Computed values

| Compound | Case | Method | Remark | Result |
|---|---|---|---|---|
| interstitial O in amorphous Ga-Zn oxide (Ga:Zn = 2:1) | at a site where it rests at charge 0 as a peroxide ion, with O bonded to Ga at 1.90 Å, Zn at 2.15 Å, Zn at 2.31 Å, and O bonded to Zn at 2.01 Å, Zn at 2.04 Å, Fermi level at the conduction band minimum, against ½O2 | r2SCAN | a learned potential made the glass; not checked against measurements, and a related check on crystals missed; one site in one model | formation energy at charge 0 0.86 eV; formation energy at charge -2 -1.89 eV |
| CCHCHCCHCC_ads on ruthenium (10-15) | - | r2SCAN+rVV10//rev-vdW-DF2 | the same calculation in rev-vdW-DF2 missed its lab check | reaction energy of formation from gaseous CH4 and gaseous H2 6.88 eV |
| N on O's site in amorphous Ga-Zn oxide (Ga:Zn = 1:5) | at an O site originally bonded to Zn at 1.88 Å, Zn at 1.90 Å, Ga at 1.98 Å, Fermi level at the conduction band minimum, against ½N2 and ½O2 | HSE06 (relaxed in HSE06) | a learned potential made the glass; not checked against measurements, and a related check on crystals missed; one site in one model | formation energy at charge 0 4.65 eV |
| N on O's site in amorphous In-Ga-Zn oxide (In:Ga:Zn = 5:1:3) | at an O site originally bonded to Ga at 1.92 Å, Zn at 2.14 Å, In at 2.26 Å, In at 2.28 Å, Fermi level at the conduction band minimum, against ½N2 and ½O2 | r2SCAN | a learned potential made the glass; not checked against measurements, and a related check on crystals missed; a single hole may be bound too weakly; one site in one model | formation energy at charge 0 4.68 eV |
| Cl on O's site in amorphous In-Ga-Zn oxide (In:Ga:Zn = 3:2:1) | mean over sites, Fermi level at the conduction band minimum, against ½Cl2 and ½O2 | HISS | a learned potential made the glass; not checked against measurements | formation energy at charge +1 2.10 eV |
| CH3CH2C adsorbed on Al-terminated Al3Ti(110) | - | RPBE//rev-vdW-DF2 | the same calculation in rev-vdW-DF2 missed its lab check | reaction energy of formation from gaseous CH4 and gaseous H2 3.36 eV |
| CH2_ads on rhodium (111) | - | rev-vdW-DF2 | this method missed its lab check | reaction energy of formation from gaseous CH4 and gaseous H2 0.66 eV |
| interstitial H in amorphous In-Ga-Zn oxide (In:Ga:Zn = 2:1:3) | mean over 5 sites with 1 In + 1 Ga + 1 Zn around the hydroxyl's O, Fermi level at the conduction band minimum, against ½H2 | HSE06 | a learned potential made the glass; not checked against measurements | formation energy at charge +1 -0.62 eV |
| SiHN(CH3)2_ads on molybdenum (110) | - | rev-vdW-DF2 | this method missed its lab check | reaction energy of formation from gaseous CH4, NH3, SiH4 and H2 -0.59 eV |
| interstitial H near the interfaces of the HfO2/SiO2/Si(001) structure | 1.6 Å into the amorphous SiO2 from interface 1, the upper (001) face of Si against SiO2, bonded to 1 Si at charge +1, bonded to 1 Si at charge -1, Fermi level at the VBM of Si, against H2 molecules | HISS | one site in one model; not checked against measurements | formation energy of the defect with charge q = -1 1.52 eV |
| Ti(CH2)(CH3)Cp2 adsorbed on Si-terminated TiSi(210) (axes b < c < a) | - | optB88-vdW//rev-vdW-DF2 | the same calculation in rev-vdW-DF2 missed its lab check | E_f [reference phases: Ti(s), CH4(g), H2(g)] 10.00 eV |
| substitutional N on the O site in amorphous In-Zn-O (In:Zn = 1:1) | at an O site originally bonded to Zn at 1.92 Å, Zn at 1.96 Å, Zn at 2.04 Å, In at 2.21 Å, Fermi level at the conduction band minimum, against ½N2 and ½O2 | HISS | a learned potential made the glass; not checked against measurements, and a related check on crystals missed; a single hole may be bound too weakly; one site in one model | formation energy at charge 0 4.83 eV |
| atomic Co adsorbed on Si-terminated CoSi2(111) | - | RPBE//rev-vdW-DF2 | the same calculation in rev-vdW-DF2 missed its lab check | formation energy relative to the Co bulk phase -0.38 eV |
| CHNH2/β-Mo2N(001) (mixed Mo/N termination) | - | optB88-vdW//rev-vdW-DF2 | the same calculation in rev-vdW-DF2 missed its lab check | formation energy taking CH4(g), NH3(g) and H2(g) as reference states 0.50 eV |
| interstitial carbon near the 4H-SiC(11-20)/SiO2 interface | 0.9 Å into the amorphous SiO2 from interface 1, bonded to 1 C + 1 O at charge +2, bonded to 1 O at charge -2, Fermi level at the VBM of 4H-SiC, against graphite | HSE06 | one site in one model; not checked against measurements | formation energy of the defect with charge q = +2 0.34 eV |
| Ti(HN(CH3)2)(NH2)Cp adsorbed on N/Ti-terminated TiN(100) | - | optB88-vdW//rev-vdW-DF2 | the same calculation in rev-vdW-DF2 missed its lab check | E_f (vs. Ti(s), CH4(g), NH3(g), H2(g)) 4.13 eV |
| Ru(chd)(CO)2 adsorbed on Ru/Si-terminated CsCl-type RuSi(110) | chd: 1,3-cyclohexadiene | RPBE//rev-vdW-DF2 | the same calculation in rev-vdW-DF2 missed its lab check | E_f (vs. Ru(s), CH4(g), H2O(g), H2(g)) 10.69 eV |
| CCHCHC on the (211) surface of iridium precovered with 5.5 oxygen atoms per nm² | 1.09 nm² cell | rev-vdW-DF2 | this method missed its lab check on clean surfaces | reaction energy of formation from gaseous CH4 and gaseous H2 4.36 eV; coverage-induced change in adsorption energy from the clean surface (positive if weaker) 0.64 eV |
| interstitial chlorine in amorphous gallium zinc oxide (Ga:Zn = 5:1) | at a site where it rests at charge -1 as a chloride ion, with Cl bonded to Ga at 2.42 Å, Zn at 2.52 Å, Fermi level at the conduction band minimum, against ½Cl2 | HISS | a learned potential made the glass; not checked against measurements; one site in one model | formation energy at charge -1 -1.29 eV |
| Ta(CH3)Cl2 adsorbed on Si-terminated TaSi2(10-12) | - | optB88-vdW//rev-vdW-DF2 | the same calculation in rev-vdW-DF2 missed its lab check; the surface itself rearranges | E_f (vs. Ta(s), CH4(g), HCl(g), H2(g)) -2.64 eV |
| interstitial O in amorphous InGaZnO4 | at a site where it rests at charge 0 as a peroxide ion, with O bonded to Ga at 1.99 Å, Zn at 2.06 Å, In at 2.30 Å, and O bonded to Zn at 1.99 Å, Zn at 2.20 Å, Fermi level at the conduction band minimum, against ½O2 | HSE06 | a learned potential made the glass; not checked against measurements, and a related check on crystals missed; a single hole may be bound too weakly; one site in one model | formation energy at charge -1 0.06 eV |
| oxygen vacancy near the interface of silicon (001) with HfO2 | 5.3 Å into the amorphous HfO2 from interface 1, the upper (001) face of Si against HfO2, at a site bonded to 3 Hf, Fermi level at the VBM of Si, against O2 molecules | r2SCAN | one site in one model; the defect moves or rebonds away from this site; not converged with the cell's size; a lower structure may be missing; not checked against measurements | formation energy of the defect with charge q = +2 3.01 eV |
| O-site Cl dopant in amorphous InGaZnO (In/Ga/Zn = 1/3/2) | mean over sites, Fermi level at the conduction band minimum, against ½Cl2 and ½O2 | HISS | a learned potential made the glass; not checked against measurements; some of its traps are shallow in r2SCAN, and may ionise in a larger cell | formation energy at charge -1 2.88 eV |
| CH3C(O)NC_ads on cobalt (0001) | - | rev-vdW-DF2 | this method missed its lab check | reaction energy of formation from gaseous CH4, NH3, H2O and H2 3.48 eV |